DFT results

Sc$_2$YN$_3$ (P$\bar{3}$m1), +1% biaxial strain in the (0001) plane, other dimensions held; LDA (VWN); N(E) within ~0.4 eV of E$_F$ 0.042 states/eV per atom
pyrochlore Rh$_2$Bi$_2$O$_7$; LAK; N(E) within ~0.4 eV of E$_F$ 0.398 states/eV per atom